Relaxed structures from a DFT study of In on Ga's site at the P core of the 90° Shockley partial in GaP (F-43m)

They can include metastable forms and reference structures, such as a clean host or a free molecule. Learned potentials proposed many of the starting structures, and made any amorphous part.

The defect in the dipole's cell (Ga287InP288, charge -2), relaxed in r2SCAN:
576
Lattice="18.8726 -18.9398 0.0166 21.1277 18.9398 -0.0294 0 0 15.4207" pbc="T T T"
P 19.649 -16.181 0.024
Ga 21.849 -15.385 0.022
P 15.077 -13.014 0.024
P 21.748 -13.024 0.013
Ga 17.305 -12.224 0.021
P 17.278 -9.855 0.013
P 10.556 -9.839 0.017
Ga 19.507 -9.072 0.009
P 19.541 -6.707 0.006
Ga 28.324 -6.025 0.013
Ga 8.265 -5.875 0.021
Ga 15.1 -5.896 0.003
Ga 21.769 -5.917 -0.001
P 28.364 -3.707 0
P 34.796 -3.587 0.04
P 8.178 -3.514 0.019
Ga 3.658 -2.757 0.023
Ga 17.496 -2.753 -0.002
P 17.831 -0.404 -0.003
P 36.709 -0.421 -0.005
Ga 1.065 0.394 0.029
P 20.338 2.76 -0.008
P 13.819 2.89 -0.008
Ga 29.399 3.436 0.04
Ga 16.009 3.615 -0.003
Ga 22.584 3.554 -0.013
Ga 36.329 3.554 -0.011
P 29.441 5.846 0.023
P 22.689 5.918 -0.005
P 16.077 5.957 0.002
Ga 18.282 6.73 -0.005
Ga 24.933 6.693 -0.002
Ga 31.677 6.708 0
P 18.296 9.083 0.002
P 24.961 9.063 -0.001
Ga 13.873 9.839 0.021
Ga 20.507 9.871 -0.005
Ga 27.197 9.858 0.01
P 20.464 12.229 -0.004
P 27.168 12.23 -0.001
Ga 16.024 13.004 0.012
Ga 22.679 13.019 -0.006
P 22.571 15.378 -0.011
Ga 18.103 16.163 -0.002
Ga 30.538 -2.869 0.121
P 30.199 -0.607 0.121
P 3.312 -0.402 0.077
Ga 34.444 0.305 0.059
Ga 7.6 0.391 0.054
P 13.837 12.184 0.056
Ga 13.39 0.592 0.232
Ga 11.168 0.587 1.296
P 11.772 -3.426 1.792
Ga 23.4 0.393 1.85
P 10.56 2.833 1.827
P 18.432 -13.016 1.945
P 25.048 -12.983 1.916
Ga 20.646 -12.23 1.94
P 20.61 -9.869 1.935
P 27.224 -9.86 1.911
P 13.922 -9.844 1.94
Ga 16.162 -9.057 1.943
Ga 22.822 -9.077 1.931
Ga 29.447 -9.129 1.925
P 29.435 -6.802 1.924
P 16.198 -6.686 1.943
P 22.842 -6.722 1.928
P 9.45 -6.627 1.944
Ga 18.444 -5.909 1.935
Ga 25.058 -5.95 1.921
Ga 11.71 -5.812 1.878
P 25.138 -3.596 1.915
P 18.568 -3.545 1.937
Ga 27.35 -2.839 1.909
Ga 14.123 -2.695 1.904
Ga 20.816 -2.748 1.92
P 27.612 -0.489 1.901
P 21.131 -0.395 1.907
Ga 16.833 0.4 1.948
Ga 37.772 0.396 1.92
P 23.698 2.75 1.905
P 4.081 2.761 1.93
P 17.045 2.764 1.924
Ga 25.987 3.5 1.905
Ga 6.249 3.61 1.895
Ga 19.26 3.559 1.922
Ga 12.722 3.675 1.897
P 19.364 5.921 1.923
P 26.061 5.883 1.918
P 32.799 5.942 1.933
P 12.769 6.001 1.921
Ga 8.375 6.743 1.874
Ga 14.982 6.73 1.928
Ga 21.586 6.715 1.922
P 14.984 9.072 1.94
P 21.616 9.079 1.924
P 28.339 9.056 1.937
Ga 17.185 9.863 1.928
Ga 23.843 9.87 1.924
P 17.142 12.214 1.929
P 23.813 12.237 1.924
Ga 19.342 13.009 1.924
Ga 26.042 13.043 1.928
P 19.234 15.361 1.918
Ga 21.425 16.167 1.915
P 21.131 18.529 1.918
P 16.33 -16.177 1.954
Ga 18.541 -15.379 1.953
Ga 13.927 -12.228 1.952
Ga 9.44 -9.025 1.956
Ga 31.612 -5.956 2.005
P 4.829 -3.531 1.957
Ga 7.059 -2.684 1.986
Ga 33.734 -2.699 1.971
P 14.637 -0.38 1.976
P 33.279 -0.412 1.95
Ga 4.458 0.405 1.989
P 30.37 2.579 2.034
In 32.828 3.367 1.953
Ga 28.322 6.656 1.955
P 31.579 -3.613 2.075
P 6.744 -0.328 2.106
Ga 29.882 0.26 2.221
P 11.319 -0.348 3.523
Ga 34.51 0.332 3.75
Ga 26.12 -9.112 3.843
P 26.116 -6.776 3.847
P 12.813 -6.627 3.84
Ga 28.337 -6.084 3.847
P 28.329 -3.771 3.825
Ga 24.106 -2.775 3.84
Ga 10.756 -2.64 3.772
P 24.347 -0.417 3.834
Ga 26.553 0.361 3.76
P 13.748 2.768 3.812
P 20.347 2.762 3.846
P 7.29 2.888 3.843
Ga 15.955 3.551 3.845
Ga 22.593 3.554 3.835
Ga 9.486 3.659 3.772
P 22.699 5.922 3.844
P 9.474 5.997 3.795
Ga 18.26 6.703 3.849
Ga 24.944 6.707 3.841
Ga 11.679 6.751 3.846
P 24.98 9.085 3.847
Ga 22.67 13.01 3.85
P 22.557 15.369 3.845
P 19.659 -16.177 3.88
Ga 21.861 -15.381 3.877
P 15.086 -13.013 3.873
P 21.751 -13.023 3.867
Ga 17.312 -12.223 3.872
Ga 23.954 -12.23 3.857
P 17.283 -9.858 3.866
P 23.911 -9.879 3.855
P 10.554 -9.846 3.889
Ga 19.511 -9.074 3.863
Ga 12.794 -9.021 3.862
P 19.543 -6.712 3.86
Ga 15.08 -5.869 3.869
Ga 21.767 -5.918 3.854
Ga 8.337 -5.769 3.877
P 21.88 -3.559 3.85
P 34.838 -3.594 3.864
P 15.176 -3.499 3.876
P 8.359 -3.356 3.881
Ga 3.636 -2.766 3.874
Ga 17.467 -2.736 3.863
P 3.314 -0.406 3.874
P 17.819 -0.388 3.912
P 36.762 -0.418 3.865
Ga 1.085 0.4 3.86
Ga 13.53 0.389 3.886
Ga 20.072 0.404 3.861
P 27.046 2.696 3.876
Ga 36.344 3.56 3.868
P 29.433 5.836 3.908
P 16.048 5.913 3.852
Ga 31.677 6.698 3.871
P 11.671 9.083 3.851
P 18.284 9.06 3.851
Ga 13.882 9.84 3.866
Ga 20.496 9.858 3.852
Ga 27.222 9.896 3.856
P 13.857 12.178 3.886
P 20.457 12.216 3.851
P 27.221 12.288 3.85
Ga 16.043 12.999 3.859
Ga 18.138 16.165 3.853
Ga 30.451 -2.907 4.032
P 34.168 2.683 3.977
Ga 29.379 3.426 3.97
Ga 7.736 0.581 4.104
P 29.899 -0.614 4.578
Ga 9.954 0.579 5.167
P 27.824 -0.611 5.485
Ga 27.357 -2.914 5.737
P 33.5 -0.459 5.71
P 10.53 2.825 5.682
Ga 12.73 3.58 5.747
Ga 8.379 6.735 5.737
P 16.351 -16.173 5.826
Ga 18.558 -15.376 5.818
P 18.434 -13.013 5.803
P 25.047 -12.981 5.798
Ga 13.952 -12.217 5.798
Ga 20.65 -12.228 5.797
P 20.612 -9.866 5.792
P 27.225 -9.861 5.772
P 13.927 -9.84 5.786
Ga 16.168 -9.06 5.791
Ga 22.826 -9.075 5.781
Ga 29.441 -9.112 5.794
Ga 9.437 -9.02 5.81
P 29.435 -6.779 5.796
P 16.204 -6.694 5.784
P 22.847 -6.72 5.781
P 9.447 -6.626 5.807
Ga 25.066 -5.959 5.775
Ga 31.64 -6.025 5.84
Ga 18.447 -5.913 5.786
Ga 11.706 -5.814 5.786
P 4.805 -3.557 5.794
P 18.572 -3.553 5.781
P 25.139 -3.608 5.77
P 11.759 -3.423 5.782
Ga 20.817 -2.754 5.778
Ga 33.748 -2.819 5.788
Ga 7.021 -2.698 5.79
Ga 14.081 -2.674 5.825
P 21.126 -0.401 5.788
Ga 4.303 0.397 5.834
Ga 16.678 0.408 5.833
Ga 23.35 0.414 5.768
Ga 37.822 0.406 5.775
P 4.075 2.766 5.793
P 17.024 2.761 5.779
P 23.668 2.766 5.777
Ga 19.252 3.55 5.771
Ga 25.935 3.547 5.768
Ga 32.956 3.53 5.834
Ga 6.252 3.611 5.792
P 12.758 5.935 5.759
P 19.358 5.915 5.776
P 26.044 5.915 5.78
P 32.849 5.907 5.788
Ga 14.965 6.709 5.779
Ga 21.584 6.706 5.772
Ga 28.304 6.689 5.805
P 14.978 9.058 5.79
P 21.613 9.07 5.777
P 28.332 9.077 5.791
Ga 17.185 9.844 5.778
Ga 23.84 9.857 5.776
P 17.151 12.193 5.776
P 23.805 12.222 5.775
Ga 19.348 13.005 5.782
Ga 26.031 13.024 5.773
P 19.249 15.361 5.781
Ga 21.441 16.171 5.781
P 21.188 18.539 5.786
P 31.61 -3.69 5.897
P 6.49 -0.382 5.863
P 14.384 -0.322 5.943
P 30.709 2.687 5.896
Ga 31.333 0.379 6.155
P 9.801 -0.372 7.375
Ga 26.842 0.379 7.535
Ga 10.403 -2.665 7.622
P 24.529 -0.407 7.615
Ga 34.543 0.354 7.618
Ga 9.502 3.629 7.625
P 19.668 -16.176 7.746
Ga 21.865 -15.376 7.738
P 15.079 -13.014 7.732
P 21.76 -13.013 7.725
Ga 17.31 -12.223 7.73
Ga 23.954 -12.188 7.714
P 10.559 -9.856 7.736
P 17.279 -9.855 7.723
P 23.926 -9.838 7.711
Ga 12.801 -9.05 7.716
Ga 19.509 -9.07 7.719
Ga 26.143 -9.07 7.698
P 12.839 -6.671 7.693
P 19.544 -6.705 7.716
P 26.162 -6.718 7.704
Ga 28.382 -5.962 7.717
Ga 8.263 -5.872 7.734
Ga 15.098 -5.899 7.714
Ga 21.773 -5.914 7.709
P 28.444 -3.599 7.705
P 34.837 -3.643 7.711
P 8.177 -3.512 7.732
P 15.223 -3.538 7.708
P 21.894 -3.549 7.704
Ga 3.664 -2.759 7.739
Ga 17.491 -2.753 7.711
Ga 24.128 -2.755 7.689
P 17.824 -0.403 7.713
P 36.763 -0.42 7.699
Ga 20.053 0.407 7.699
P 27.114 2.729 7.656
P 34.096 2.707 7.748
P 7.343 2.776 7.698
P 20.331 2.764 7.706
P 13.818 2.889 7.701
Ga 16.007 3.616 7.706
Ga 22.574 3.561 7.703
Ga 36.32 3.559 7.719
P 22.685 5.923 7.707
P 29.436 5.861 7.729
P 9.469 5.969 7.659
P 16.076 5.959 7.708
Ga 11.679 6.715 7.684
Ga 18.282 6.73 7.705
Ga 24.928 6.7 7.711
Ga 31.683 6.685 7.712
P 11.673 9.051 7.692
P 18.296 9.081 7.71
P 24.957 9.069 7.711
Ga 13.881 9.821 7.724
Ga 20.508 9.867 7.708
Ga 27.194 9.862 7.719
P 20.467 12.225 7.711
P 27.166 12.233 7.709
Ga 16.051 12.954 7.705
Ga 22.682 13.016 7.708
P 22.578 15.375 7.708
Ga 18.129 16.151 7.705
P 3.333 -0.403 7.803
Ga 1.096 0.399 7.766
Ga 7.6 0.392 7.766
Ga 29.432 3.465 7.763
P 13.853 12.163 7.756
Ga 30.671 -2.893 7.887
Ga 13.389 0.591 7.943
P 31.279 -0.603 8.403
Ga 11.167 0.587 9.006
P 33.314 -0.597 9.393
P 11.771 -3.426 9.503
P 27.677 -0.463 9.521
P 10.559 2.831 9.537
P 25.049 -12.982 9.627
P 13.91 -9.867 9.65
P 20.615 -9.863 9.644
P 27.222 -9.862 9.622
Ga 22.829 -9.068 9.64
Ga 29.443 -9.139 9.632
P 29.431 -6.809 9.635
P 22.856 -6.711 9.635
Ga 18.44 -5.913 9.645
Ga 25.075 -5.936 9.628
Ga 11.709 -5.813 9.589
P 25.164 -3.576 9.618
P 18.568 -3.547 9.647
Ga 33.75 -2.916 9.649
Ga 27.383 -2.823 9.623
Ga 14.122 -2.695 9.616
Ga 20.818 -2.747 9.63
P 21.142 -0.394 9.613
Ga 23.414 0.402 9.563
Ga 37.767 0.405 9.641
P 4.09 2.762 9.645
P 17.041 2.767 9.635
P 23.701 2.757 9.614
Ga 32.84 3.422 9.646
Ga 25.991 3.508 9.62
Ga 6.255 3.612 9.607
Ga 19.255 3.563 9.637
Ga 12.722 3.673 9.607
P 32.796 5.835 9.636
P 19.36 5.925 9.637
P 26.06 5.889 9.628
P 12.769 5.998 9.631
Ga 8.375 6.741 9.584
Ga 14.984 6.723 9.638
Ga 21.584 6.716 9.637
P 21.614 9.079 9.639
P 28.337 9.065 9.645
Ga 17.189 9.853 9.642
Ga 23.842 9.87 9.639
P 17.146 12.204 9.647
P 23.813 12.236 9.639
Ga 19.344 13.004 9.639
Ga 26.042 13.041 9.641
P 19.234 15.361 9.637
Ga 21.427 16.166 9.632
P 21.123 18.528 9.639
P 16.339 -16.173 9.666
Ga 18.553 -15.373 9.666
P 18.435 -13.013 9.656
Ga 13.915 -12.258 9.659
Ga 20.651 -12.225 9.65
Ga 16.154 -9.07 9.653
Ga 9.441 -9.027 9.666
P 16.193 -6.695 9.653
P 9.45 -6.629 9.654
Ga 31.63 -6.06 9.728
P 4.831 -3.533 9.672
Ga 7.061 -2.683 9.699
P 14.635 -0.38 9.688
Ga 4.469 0.406 9.711
Ga 16.829 0.402 9.662
P 30.487 2.651 9.74
Ga 28.317 6.67 9.663
P 14.986 9.064 9.65
P 31.589 -3.73 9.835
P 6.752 -0.328 9.821
Ga 29.842 0.35 9.988
P 11.319 -0.347 11.234
P 12.813 -6.631 11.548
P 28.327 -3.768 11.539
Ga 24.117 -2.768 11.545
Ga 10.757 -2.64 11.483
P 24.395 -0.412 11.524
P 36.61 -0.415 11.505
Ga 26.624 0.349 11.451
Ga 34.307 0.371 11.503
P 34.059 2.729 11.542
P 13.747 2.768 11.524
Ga 22.594 3.552 11.547
Ga 9.488 3.656 11.483
P 9.473 5.993 11.504
P 19.668 -16.178 11.588
Ga 21.868 -15.38 11.587
P 15.072 -13.027 11.583
P 21.751 -13.022 11.578
Ga 17.304 -12.233 11.581
Ga 23.954 -12.23 11.568
P 10.56 -9.864 11.587
P 17.278 -9.866 11.575
P 23.91 -9.878 11.565
Ga 19.507 -9.077 11.571
Ga 26.118 -9.112 11.554
Ga 12.794 -9.026 11.57
P 26.114 -6.774 11.557
P 19.544 -6.714 11.567
Ga 28.335 -6.085 11.56
Ga 15.079 -5.872 11.579
Ga 21.769 -5.917 11.56
Ga 8.337 -5.769 11.587
P 21.888 -3.557 11.553
P 34.825 -3.61 11.606
P 15.177 -3.501 11.585
P 8.361 -3.357 11.592
Ga 3.635 -2.767 11.588
Ga 17.469 -2.737 11.572
P 3.307 -0.408 11.587
P 17.824 -0.388 11.621
Ga 1.076 0.397 11.578
Ga 13.528 0.39 11.598
Ga 20.08 0.403 11.57
P 27.082 2.697 11.567
P 20.348 2.762 11.555
P 7.293 2.887 11.555
Ga 36.305 3.543 11.551
Ga 15.953 3.552 11.558
P 16.047 5.913 11.567
P 22.7 5.92 11.556
P 29.429 5.86 11.613
Ga 11.678 6.744 11.556
Ga 18.258 6.705 11.565
Ga 24.946 6.704 11.557
Ga 31.683 6.675 11.571
P 11.668 9.075 11.558
P 18.281 9.064 11.571
P 24.98 9.082 11.56
Ga 13.887 9.809 11.586
Ga 20.494 9.858 11.566
Ga 27.221 9.895 11.569
P 13.863 12.139 11.622
P 20.454 12.218 11.568
P 27.222 12.286 11.562
Ga 16.04 12.976 11.581
Ga 22.668 13.01 11.564
P 22.554 15.369 11.561
Ga 18.114 16.168 11.557
Ga 30.451 -2.913 11.749
Ga 29.412 3.466 11.668
Ga 7.74 0.581 11.819
P 29.899 -0.602 12.184
Ga 9.956 0.579 12.881
P 27.838 -0.615 13.211
P 10.531 2.825 13.394
Ga 8.376 6.729 13.446
P 16.329 -16.179 13.503
Ga 18.543 -15.385 13.508
P 18.424 -13.021 13.511
P 25.043 -12.986 13.508
Ga 13.95 -12.216 13.512
Ga 20.642 -12.234 13.506
P 20.605 -9.871 13.501
P 27.219 -9.87 13.481
P 13.928 -9.84 13.495
Ga 16.168 -9.06 13.502
Ga 22.819 -9.08 13.491
Ga 29.434 -9.123 13.502
Ga 9.438 -9.022 13.51
P 29.417 -6.795 13.509
P 16.206 -6.694 13.493
P 22.839 -6.724 13.489
P 9.449 -6.628 13.511
Ga 25.057 -5.96 13.485
Ga 18.449 -5.913 13.494
Ga 11.707 -5.814 13.494
P 4.806 -3.558 13.505
P 18.577 -3.553 13.487
P 25.129 -3.607 13.478
P 11.76 -3.423 13.492
Ga 27.352 -2.922 13.466
Ga 20.824 -2.755 13.485
Ga 33.699 -2.817 13.524
Ga 7.022 -2.699 13.501
Ga 14.082 -2.673 13.534
P 33.427 -0.463 13.476
P 21.146 -0.403 13.488
Ga 4.302 0.395 13.542
Ga 16.681 0.408 13.542
Ga 23.382 0.402 13.475
Ga 37.713 0.392 13.465
P 4.074 2.763 13.504
P 17.025 2.761 13.49
P 23.679 2.758 13.479
Ga 19.254 3.548 13.482
Ga 25.95 3.528 13.471
Ga 32.931 3.537 13.493
Ga 6.251 3.608 13.503
Ga 12.73 3.581 13.459
P 12.758 5.936 13.471
P 19.359 5.914 13.488
P 26.051 5.902 13.489
P 32.848 5.913 13.498
Ga 14.965 6.706 13.497
Ga 21.585 6.704 13.484
Ga 28.306 6.687 13.526
P 14.977 9.054 13.516
P 21.614 9.068 13.489
P 28.333 9.076 13.502
Ga 17.179 9.854 13.499
Ga 23.841 9.856 13.488
P 17.139 12.207 13.51
P 23.806 12.221 13.486
Ga 19.337 13.014 13.493
Ga 26.032 13.022 13.484
P 19.227 15.373 13.49
Ga 21.422 16.176 13.486
P 21.117 18.538 13.469
Ga 31.619 -6.034 13.555
P 31.573 -3.708 13.614
P 6.49 -0.384 13.573
P 30.696 2.709 13.581
P 14.386 -0.322 13.653
Ga 31.262 0.394 13.808
P 9.801 -0.373 15.086
Ga 10.403 -2.665 15.331
P 24.528 -0.414 15.341
Ga 26.884 0.338 15.271
P 34.15 2.673 15.331
Ga 9.501 3.63 15.337
Ga 23.942 -12.203 15.424
P 23.906 -9.86 15.421
Ga 26.12 -9.101 15.409
Ga 12.803 -9.045 15.425
P 26.116 -6.763 15.415
P 12.842 -6.666 15.402
P 21.888 -3.554 15.415
P 15.226 -3.536 15.417
Ga 24.119 -2.753 15.404
Ga 20.064 0.403 15.401
P 27.1 2.705 15.366
P 7.342 2.775 15.409
P 9.468 5.97 15.37
Ga 11.679 6.719 15.396
P 11.67 9.054 15.404
